Simulation summary

LC-ωPBE-D3(BJ)/SMD//B3LYP-D4 gives the wet-etch step in which OH⁻, with N(CH3)4⁺ present, breaks the Si-Si bond of Si(OH)2-Si on an edge of a ten-atom silicon cluster terminated by H (cluster model of the (100) Si face), in aqueous solution (3 additional explicit water molecules, 1 M preassociated etchant, associative pathway) (remark: this method missed its lab check) a ΔGRC relative to isolated reactants (T = 25 °C) of -18.8 kJ/mol, a Gibbs free energy of the first transition state (Si-O bond formation) relative to the separated reactants at 25 °C of 38.8 kJ/mol, a ΔG(INT1, adduct) at 25 °C relative to separated reactants of 7.7 kJ/mol, a free energy of intermediate 2, with the bond cleaved and a new group on the centre, relative to the isolated reactants at 25 °C of -21.0 kJ/mol, a TS3 free energy referenced to the free reactants (H transfer, 25 °C) of -16.6 kJ/mol and a G(product complex) − G(separated reactants) at 25 °C of -89.8 kJ/mol.
PBE0-D3(BJ)/SMD//B3LYP-D4 predicts that the aqueous cleavage of the Si-Ge bond of Si(OH)-Ge at a corner of a ten-atom cage cut from silicon and capped with H, as on a (111) face, with Si elsewhere (a cluster model of SiGe) by water (+3 explicit H2O, pure H2O, direct, no adduct) (remark: this method missed its lab check) has a ΔGRC relative to isolated reactants (T = 25 °C) of 7.7 kJ/mol, an intermediate free energy referenced to the free reactants (bond broken, entering group bonded to the centre, 25 °C) of 73.7 kJ/mol, a relative free energy of the second transition structure (H transfer) at 25 °C, with the sum of the isolated reactants set to zero of 77.0 kJ/mol and a G(product complex) − G(separated reactants) at 25 °C of -24.8 kJ/mol.
ωB97M-V/C-PCM//B3LYP-D4 gives Si–O bond cleavage in Si(OH)3-OH via acid hydrolysis with H3O⁺ in water (microsolvated by 6 extra waters, 1 mol/L etchant, associative route) (remark: this method missed its lab check; probably too high, as the hydronium must stay beside the bond) a ΔGRC relative to isolated reactants (T = 25 °C) of 17.3 kJ/mol, a ΔG(INT1, adduct) at 25 °C relative to separated reactants of 62.9 kJ/mol, a relative free energy at 25 °C of the adduct formed as the second intermediate, with the sum of the isolated reactants set to zero of 62.5 kJ/mol, a free energy at 25 °C of the third activated complex (cleavage of the Si-O bond) with the separated reactants taken as zero of 60.7 kJ/mol and a G(product complex) − G(separated reactants) at 25 °C of 21.0 kJ/mol.
r2SCAN-D4/SMD//B3LYP-D4 predicts that neutral Cd–Se bond hydrolysis in Cd(OH)(H2O)2–SeH (CdSe cluster model) in water (hydrolysis in pure H₂O, 3 explicit waters in addition to the reactants) (remark: this method missed its lab check; includes the metal's uptake of water; the metal may hold too few waters) has a ΔGRC relative to isolated reactants (T = 25 °C) of -16.5 kJ/mol, a Gibbs free energy of activation for Cd–Se bond cleavage at 25 °C relative to the separated reactants of 40.0 kJ/mol and a G(product complex) − G(separated reactants) at 25 °C of 33.8 kJ/mol.
PBE0-D3(BJ)/SMD//B3LYP-D4 gives the aqueous cleavage of the Nb-N bond of NbO(OH)2-NHNbO(OH)2 (a cluster model of the oxidised surface of a nitride of Nb) by HCl (3 further explicit waters, etchant at 1 mol/L, its parts already together, a path on which the metal first binds the new group) (remark: this method missed its lab check; includes the metal's uptake of water; the metal may hold too few waters; forms with a further bridge, which can be much lower, were left out) a ΔGRC relative to isolated reactants (T = 25 °C) of -71.0 kJ/mol, a ΔG(INT) relative to isolated reactants (bond unbroken, new metal-bound group other than H₂O, T = 25 °C) of -75.2 kJ/mol, a Gibbs free energy of TS2 (Nb–N bond cleavage with H transfer) relative to the separated reactants at 25 °C of -44.1 kJ/mol and a G(product complex) − G(separated reactants) at 25 °C of -121.9 kJ/mol.
ωB97M-V/SMD//B3LYP-D4 predicts that OH⁻-mediated Ga–O bond scission in the Ga2O3 model cluster GaCl2(H2O)-OGa(OH)2(H2O) in water (explicit solvation by 3 extra waters, 1 molar etchant, hydrolytic mechanism) (remark: this method missed its lab check; includes the metal's uptake of water; the metal may hold too few waters; forms with a further bridge, which can be much lower, were left out) has a ΔGRC relative to isolated reactants (T = 25 °C) of -65.3 kJ/mol, a Gibbs free energy of activation for Ga–O bond cleavage at 25 °C relative to the separated reactants of -37.4 kJ/mol and a G(product complex) − G(separated reactants) at 25 °C of -53.8 kJ/mol.
r2SCAN-D4/SMD//B3LYP-D4 predicts that the aqueous cleavage of the Si-N bond of Si(OSiH3)3-NHSiH3 (a cluster model of silicon oxynitride) by H2F3⁻ (3 further explicit waters, etchant at 1 mol/L, associative path) (remark: this method missed its lab check) has a ΔGRC relative to isolated reactants (T = 25 °C) of 18.8 kJ/mol, a relative Gibbs free energy of TS1 (Si-F bond forming and 2 H transfers, 25 °C, separated reactants set to zero) of 43.4 kJ/mol, a ΔG(INT1, adduct) at 25 °C relative to separated reactants of 21.3 kJ/mol, a relative free energy of the second transition structure (H transfer) at 25 °C, with the sum of the isolated reactants set to zero of 35.1 kJ/mol, a relative free energy at 25 °C of the adduct formed as the second intermediate, with the sum of the isolated reactants set to zero of -0.4 kJ/mol and a free energy at 25 °C of the third activated complex (cleavage of the Si-N bond) with the separated reactants taken as zero of 12.9 kJ/mol.
ωB97M-V/C-PCM//B3LYP-D4 gives the H3PO4-assisted attack of water on Si(OH)3-OTi(OH)3 (a cluster representing titanium silicate) that breaks the Si–O bond in aqueous solution (microsolvated by 3 extra waters, 1 mol/L etchant, associative route) (remark: this method missed its lab check; includes the metal's uptake of water; the metal may hold too few waters; forms with a further bridge, which can be much lower, were left out) a ΔGRC relative to isolated reactants (T = 25 °C) of -28.8 kJ/mol, a relative Gibbs free energy of TS1 (Si-O bond forming and 2 H transfers, 25 °C, separated reactants set to zero) of 39.5 kJ/mol, a Gibbs free energy change for forming the intermediate adduct from the separated reactants at 25 °C of 32.8 kJ/mol, a ΔG of TS2 vs. separated reactants (Si–O cleavage, 25 °C) of 48.9 kJ/mol and a G(product complex) − G(separated reactants) at 25 °C of 4.7 kJ/mol.
LC-ωPBE-D3(BJ)/SMD//B3LYP-D4 predicts that aqueous-phase Ge–O bond scission in the cluster model Ge(GeH3)2(OH)–OGeH3 of native GeOx, etchant HF2⁻ (microsolvated by 3 extra waters, 1 mol/L etchant, associative route) (remark: this method missed its lab check) has a ΔGRC relative to isolated reactants (T = 25 °C) of 21.5 kJ/mol, a Gibbs free energy of the first transition state (Ge-F bond formation and H transfer) relative to the separated reactants at 25 °C of 45.0 kJ/mol, a Gibbs free energy change for forming the intermediate adduct from the separated reactants at 25 °C of 36.4 kJ/mol and a G(product complex) − G(separated reactants) at 25 °C of 30.3 kJ/mol.
ωB97M-V/C-PCM//B3LYP-D4 gives the aqueous cleavage of the Si-Si bond of SiH(OH)-SiH2 in the ring SiH(OH)(SiH2)5 (a cluster model of amorphous silicon) by HF (microsolvated by 3 extra waters, 1 mol/L etchant, associative route) (remark: this method missed its lab check) a ΔGRC relative to isolated reactants (T = 25 °C) of 23.5 kJ/mol, a relative Gibbs free energy of TS1 (Si-F bond forming and 2 H transfers, 25 °C, separated reactants set to zero) of 63.1 kJ/mol, a ΔG(INT1, adduct) at 25 °C relative to separated reactants of 65.4 kJ/mol, a Gibbs free energy of TS2 (Si–Si bond cleavage) relative to the separated reactants at 25 °C of 88.0 kJ/mol, a free energy of intermediate 2, with the bond cleaved and a new group on the centre, relative to the isolated reactants at 25 °C of 72.4 kJ/mol and a G_rel of the 3rd TS (2 H transfers, T = 25 °C, separated reactants as reference) of 75.8 kJ/mol.
ωB97M-V/C-PCM//B3LYP-D4 predicts that Zr-O bond scission in Zr(OSiH3)2(OH)-OSiH3 (Zr silicate cluster model) by H2O2 in water without O-O bond cleavage (3 additional explicit H₂O, etchant at 1 mol L⁻¹, path starting with binding of the new group at the metal center) (remark: this method missed its lab check; includes the metal's uptake of water; the metal may hold too few waters; forms with a further bridge, which can be much lower, were left out) has a ΔGRC relative to isolated reactants (T = 25 °C) of -43.1 kJ/mol, a Gibbs free energy of the first transition state (Zr-O bond formation) relative to the separated reactants at 25 °C of -2.1 kJ/mol, a G_rel of the 1st intermediate (intact bond, new metal-bound group other than H2O, T = 25 °C, referenced to separated reactants) of -33.0 kJ/mol, a Gibbs free energy of TS2 (2 H transfers) relative to the separated reactants at 25 °C of -11.4 kJ/mol, a ΔG(IM2) relative to isolated reactants (bond unbroken, new metal-bound group other than H₂O, T = 25 °C) of -35.2 kJ/mol and a G_rel of the 3rd TS (2 H transfers, T = 25 °C, separated reactants as reference) of -21.8 kJ/mol.
r2SCAN-D4/SMD//B3LYP-D4 predicts that the aqueous cleavage of the Ti-O bond of TiF3-OSi(OH)3 (a cluster model of a silicate of Ti) by F⁻ (3 further explicit waters, etchant at 1 mol/L, a path on which the metal first binds the new group) (remark: this method missed its lab check; includes the metal's uptake of water; the metal may hold too few waters; forms with a further bridge, which can be much lower, were left out) has a ΔGRC relative to isolated reactants (T = 25 °C) of -65.9 kJ/mol, a relative Gibbs free energy of TS1 (Ti-F bond forming and 2 H transfers, 25 °C, separated reactants set to zero) of -29.7 kJ/mol, a ΔG(INT) relative to isolated reactants (bond unbroken, new metal-bound group other than H₂O, T = 25 °C) of -65.1 kJ/mol and a G(product complex) − G(separated reactants) at 25 °C of -68.6 kJ/mol.
DLPNO-CCSD(T)/CBS//B3LYP-D4 plus ωB97M-V/SMD solvation predicts that the aqueous cleavage of the Si-Ge bond of SiH2(GeH3)-GeH3 (a cluster model of SiGe) by HF2⁻ (1 further explicit water, etchant at 1 mol/L, associative path) (remark: this method missed its lab check; with so few waters the separated reactants lie too high, so the etchant seems too reactive) has a ΔGRC relative to isolated reactants (T = 25 °C) of 33.3 kJ/mol, a Gibbs free energy of the first transition state (Si-F bond formation) relative to the separated reactants at 25 °C of 74.8 kJ/mol, a Gibbs free energy change for forming the intermediate adduct from the separated reactants at 25 °C of 56.8 kJ/mol, a Gibbs energy change from the separated reactants to transition state 2 (Si–Ge bond scission accompanied by 2 hydrogen transfers) at 25 °C of 106.2 kJ/mol and a G(product complex) − G(separated reactants) at 25 °C of -48.5 kJ/mol.
ωB97M-V/SMD//B3LYP-D4 gives NH3-aided water attack on the Si–H bond of Si(OSiH3)2(SiH3)–H in aqueous solution, modelling the native oxide of silicon (microsolvated by 3 extra waters, 1 mol/L etchant, associative route) (remark: this method missed its lab check) a ΔGRC relative to isolated reactants (T = 25 °C) of 35.9 kJ/mol, a Gibbs free energy of the first transition state (Si-O bond formation and H transfer) relative to the separated reactants at 25 °C of 47.0 kJ/mol, a Gibbs free energy change for forming the intermediate adduct from the separated reactants at 25 °C of 29.6 kJ/mol, a ΔG_TS2 (Si-H breaking + H transfer, T = 25 °C, relative to the free reactants) of 64.0 kJ/mol and a G(product complex) − G(separated reactants) at 25 °C of -77.3 kJ/mol.
LC-ωPBE-D3(BJ)/SMD//B3LYP-D4 gives the Si–Si bond-breaking reaction of NH4⁺/F⁻ with SiH(SiH3)(OH)-SiH3, a cluster model for silicon, in water (3 additional explicit water molecules, 1 M preassociated etchant, associative pathway) (remark: this method missed its lab check) a ΔGRC relative to isolated reactants (T = 25 °C) of 17.4 kJ/mol, a Gibbs free energy of the first transition state (Si-F bond formation) relative to the separated reactants at 25 °C of 46.4 kJ/mol, a ΔG(INT1, adduct) at 25 °C relative to separated reactants of 30.8 kJ/mol, a Gibbs free energy of TS2 (Si–Si bond cleavage) relative to the separated reactants at 25 °C of 78.5 kJ/mol, a free energy of intermediate 2, with the bond cleaved and a new group on the centre, relative to the isolated reactants at 25 °C of 69.8 kJ/mol and a TS3 free energy referenced to the free reactants (H transfer, 25 °C) of 65.2 kJ/mol.
ωB97M-V/C-PCM//B3LYP-D4 gives the aqueous oxidation of the Si-H bond of SiH2(SiH3)-H (a cluster model of silicon) by H2O2 with HF (3 further explicit waters, etchant at 1 mol/L, its parts already together, multistep oxidation) (remark: this method missed its lab check) a ΔGRC relative to isolated reactants (T = 25 °C) of 34.1 kJ/mol, a relative Gibbs free energy of TS1 (Si-F bond forming and 2 H transfers, 25 °C, separated reactants set to zero) of 104.5 kJ/mol, a Gibbs free energy change for forming the intermediate adduct from the separated reactants at 25 °C of 98.2 kJ/mol, a ΔG‡ of TS2 for H transfer with O–H formation, Si–H cleavage and O–O cleavage at 25 °C, measured from the separated reactants of 154.0 kJ/mol and a G(product complex) − G(separated reactants) at 25 °C of -393.2 kJ/mol.
DLPNO-CCSD(T)/CBS//B3LYP-D4 plus ωB97M-V/SMD solvation gives the aqueous-phase hydrolysis of the Si-O linkage by H3O⁺ in the SiF3-OSiH3 cluster representing SiO2 (no additional explicit waters, 1 M etchant, associative pathway) (remark: this method missed its lab check; a structure keeps a stray imaginary mode; with so few waters the separated reactants lie too high, so the etchant seems too reactive) a ΔGRC relative to isolated reactants (T = 25 °C) of 31.2 kJ/mol.
ωB97M-V/SMD//B3LYP-D4 predicts that the aqueous cleavage of the Si-O bond of SiF-O at a bridgehead of the cage Si(OSiH2O)3SiH (a cluster model of SiO2) by HF with H3O⁺ (3 further explicit waters, etchant at 1 mol/L, its parts already together, associative path) (remark: this method missed its lab check) has a ΔGRC relative to isolated reactants (T = 25 °C) of 34.2 kJ/mol, a Gibbs free energy of the first transition state (Si-F bond formation and H transfer) relative to the separated reactants at 25 °C of 66.0 kJ/mol, a ΔG(INT1, adduct) at 25 °C relative to separated reactants of 55.9 kJ/mol, a relative free energy at 25 °C of the adduct formed as the second intermediate, with the sum of the isolated reactants set to zero of 46.9 kJ/mol and a G(product complex) − G(separated reactants) at 25 °C of 10.5 kJ/mol.
ωB97M-V/SMD//B3LYP-D4 gives the aqueous-phase hydrolysis of the Si-O linkage by H3O⁺ in the SiH2(GeH3)-OH cluster representing SiGe (microsolvated by 3 extra waters, 1 mol/L etchant, associative route) (remark: this method missed its lab check; probably too high, as the hydronium must stay beside the bond) a ΔGRC relative to isolated reactants (T = 25 °C) of 31.4 kJ/mol, a Gibbs free energy change for forming the intermediate adduct from the separated reactants at 25 °C of 48.1 kJ/mol and a G(product complex) − G(separated reactants) at 25 °C of 29.9 kJ/mol.
LC-ωPBE-D3(BJ)/SMD//B3LYP-D4 predicts that the aqueous cleavage of the Si-O bond of Si(OH)3-OH by water (helped by NH4⁺) (microsolvated by 3 extra waters, 1 mol/L etchant, associative route) (remark: this method missed its lab check) has a ΔGRC relative to isolated reactants (T = 25 °C) of 21.2 kJ/mol, a Gibbs free energy change for forming the intermediate adduct from the separated reactants at 25 °C of 89.4 kJ/mol and a G(product complex) − G(separated reactants) at 25 °C of 23.2 kJ/mol.
DLPNO-CCSD(T)/CBS//B3LYP-D4 plus ωB97M-V/SMD solvation gives aqueous-phase Si–H hydrolysis of SiH(OH)2-H by H2O (microsolvated by 3 additional waters, in pure water, associative channel) (remark: this method missed its lab check) a ΔGRC relative to isolated reactants (T = 25 °C) of 14.0 kJ/mol, a Gibbs free energy change for forming the intermediate adduct from the separated reactants at 25 °C of 89.4 kJ/mol, a ΔG_TS2 (Si-H breaking + H transfer, T = 25 °C, relative to the free reactants) of 111.7 kJ/mol and a G(product complex) − G(separated reactants) at 25 °C of -78.4 kJ/mol.
PBE0-D3(BJ)/SMD//B3LYP-D4 predicts that the aqueous cleavage of the Zr-O bond of Zr(OH)3-OZr(OH)3 (a cluster model of ZrO2) by acid hydrolysis with H3O⁺ (1 further explicit water, etchant at 1 mol/L, hydrolysis) (remark: this method missed its lab check; a structure keeps a stray imaginary mode; includes the metal's uptake of water; the metal may hold too few waters; with so few waters the separated reactants lie too high, so the etchant seems too reactive; forms with a further bridge, which can be much lower, were left out) has a ΔGRC relative to isolated reactants (T = 25 °C) of -63.1 kJ/mol.
PBE0-D3(BJ)/SMD//B3LYP-D4 gives Ge-H cleavage, GeH2(SiH3)-H cluster for SiGe, HF with H3O⁺, aqueous (microsolvated by 3 additional H2O, c(preassociated etchant) = 1 mol/L, direct path without an adduct) (remark: this method missed its lab check) a ΔGRC relative to isolated reactants (T = 25 °C) of 29.3 kJ/mol, a ΔG‡ vs. separated reactants (Ge–F formation, Ge–H cleavage, 3 H transfers, 25 °C) of 130.8 kJ/mol and a G(product complex) − G(separated reactants) at 25 °C of 25.4 kJ/mol.
r2SCAN-D4/SMD//B3LYP-D4 predicts that HF attack on a Cd(OH)(H2O)2-SH cluster representing CdS with Cd–S bond rupture in aqueous medium (3 additional explicit H₂O, etchant at 1 mol L⁻¹, path starting with binding of the new group at the metal center) (remark: this method missed its lab check; includes the metal's uptake of water; the metal may hold too few waters) has a ΔGRC relative to isolated reactants (T = 25 °C) of -42.6 kJ/mol, a Gibbs free energy of the first transition state (Cd-F bond formation) relative to the separated reactants at 25 °C of -33.0 kJ/mol, a ΔG(INT) relative to isolated reactants (bond unbroken, new metal-bound group other than H₂O, T = 25 °C) of -43.5 kJ/mol, a ΔG of TS2 vs. separated reactants (Cd–S cleavage, 25 °C) of 17.3 kJ/mol and a G(product complex) − G(separated reactants) at 25 °C of 9.5 kJ/mol.